With DFT-HSE06, we obtain for an aluminum-on-silicon substitution paired with a vanadium-on-silicon substitution in 4H-carborundum (space group P6_3mc) (4H polytype, charge -1, spin 1/2, on the hexagonal site of Si and the quasi-cubic site of Si, about Cs symmetry, nucleus: Si with 4 C at 1.86 to 1.89 Å, 3.1 Å from the atom with the most spin, mean of 4 alike) (remark: the isotropic part lacks core polarization) an isotropic ²⁹Si hyperfine parameter A_iso of -26.2 MHz and a silicon-29 dipolar hyperfine coupling constant (A∥ − A_iso)/2 of -1.56 MHz.